Calculated properties

| crystal | space group | case | theory | result |
|---|---|---|---|---|
| V$_2$MoTe$_6$ | C2/m, #12 | - | r2SCAN+rVV10 | Mo quadrupolar coupling constant C$_Q$ (absolute value) 4.63 MHz; maximum molybdenum nuclear quadrupole resonance (NQR) frequency 1.29 MHz |
| KLaGeSe$_4$ | P2$_1$, #4 | - | r2SCAN+rVV10 | Ge–Se nearest-neighbor distance 2.32 Å; La–Se nearest-neighbor distance 3.03 Å; K–Se nearest-neighbor distance 3.34 Å |
| Sr$_5$Ca$_5$Sb$_6$ | Amm2, #38 | - | r2SCAN+rVV10 | K$_0$ 38 GPa |
| 4H-SnSe$_2$ | - | - | r2SCAN+rVV10 | stiffness matrix element C$_{11}$ 112 GPa; stiffness matrix element C$_{12}$ 30.3 GPa; stiffness matrix element C$_{13}$ 12.2 GPa; stiffness matrix element C$_{33}$ 28.1 GPa; stiffness matrix element C$_{44}$ 9.7 GPa |
| Y3Au2Al7 | R-3m | - | DFT-r2SCAN | theoretical band gap including spin-orbit coupling 0.00 eV |
| NaNpTe$_2$O$_8$ | P$\bar{1}$, #2 | - | DFT-r2SCAN | Te 5p electron count per atom (filled states) 1.8; DOS-weighted average of E − E$_{VBM}$ over occupied Te 5p states -4.26 eV; O 2p electron count per atom (filled states) 4.7; DOS-weighted average of E − E$_{VBM}$ over occupied O 2p states -2.76 eV |
| Ti$_4$InGaC$_2$ | P$\bar{6}$m2, #187 | - | DFT-r2SCAN | Bader partial charge averaged over Ti sites 1.50 e; Bader partial charge averaged over In sites -0.83 e; Bader partial charge averaged over Ga sites -0.96 e; Bader partial charge averaged over C sites -2.11 e |
| (NO₂)RuF₆ | Cmmm | - | r2SCAN+rVV10 | N–O nearest-neighbor distance 1.11 Å; Ru–F nearest-neighbor distance 1.86 Å |
| Fr$_3$La(PO$_4$)$_2$ | P$\bar{3}$m1, #164 | - | DFT-r2SCAN | in-plane electron effective mass m*$_{ab}$ 0.45 mₑ; m$_e$* along c 0.44 mₑ |
| Ca$_3$Au$_4$In$_7$ | C2/m, #12 | - | DFT-r2SCAN | ω$_p$ 4.26 eV; root-mean-square Fermi velocity 6.69 ×10⁵ m/s; product of resistivity and mean free path 19.4 ×10⁻¹⁶ Ω m²; minimum plasma energy ħω_p 3.53 eV; highest plasma frequency ω$_p$ in any direction 5.23 eV; ρλ along the most favorable axis 13.4 ×10⁻¹⁶ Ω m² |
| FeAuBr$_3$Cl | P1, #1 | - | r2SCAN+U+rVV10 | ΔE$_{hull}$ 113 meV per atom; mass density 4.92 g/cc; SOC-corrected formation energy -0.462 eV per atom |
| Ca$_2$GaAl$_3$ | R$\bar{3}$m, #166 | - | DFT-r2SCAN | λ at the reflectance dip 520 nm; dip reflectivity R$_{dip}$ 51 % |
| SrHf(PO$_4$)$_2$ | P$\bar{3}$, #147 | - | DFT-r2SCAN | P–O nearest-neighbor distance 1.50 Å; Hf–O nearest-neighbor distance 2.05 Å; Sr–O nearest-neighbor distance 2.77 Å |
| FeGe$_4$P$_4$ | P1, #1 | 57Fe Mössbauer spectrum | DFT-r2SCAN | Fe Mössbauer isomer shift with respect to α-iron 0.26 mm/s; Mössbauer quadrupole splitting of iron 0.28 mm/s; principal component of the electric field gradient at the iron site 1.67 ×10²¹ V/m²; EFG asymmetry parameter η at the Fe site 0.24 |
| CsRbHCl | R3m, #160 | - | r2SCAN+rVV10 | ΔE$_f$ -1.27 eV per atom |
| CsCl-type DyAl | - | - | DFT-r2SCAN | K$_0$ 68 GPa |